First-principles data

formula	case	method	remark	electron Schottky barrier height with polarization pointing away from the interface [eV]	n-type Schottky barrier with polarisation pointing towards the interface [eV]	hole Schottky barrier height with polarization pointing away from the interface [eV]	p-type Schottky barrier with polarisation pointing towards the interface [eV]
a shorted capacitor of tetragonal (P4mm) KNbO3 (001) between Rh(001) electrodes	16 cation planes thick, ending in NbO2 below and KO above, fcc Rh strained to fit the film, abrupt single-domain model, polarized toward the top interface, reached by spontaneous reversal from the opposite polarity	TASK on r2SCAN+rVV10 geometries	the same calculation in HSE06 missed its lab check; a band edge is near the Fermi level in r2SCAN+rVV10, so carriers may spill into the film	0.37	0.22	2.07	2.22
(0001)-oriented wurtzite Zn₀.₆₇Mg₀.₃₃O between short-circuited silicon-terminated CoSi₂(111) electrodes	8 cation planes thick, ordered alloy with zigzag chains of the rarer cation, fluorite-type CoSi2 strained to fit the film, single domain	r2SCAN+rVV10	the same calculation in HSE06 missed its lab check; an electrode reconstructed; an interface reacted; a band edge is near the Fermi level in r2SCAN+rVV10, so carriers may spill into the film	-0.27	0.16	2.40	1.98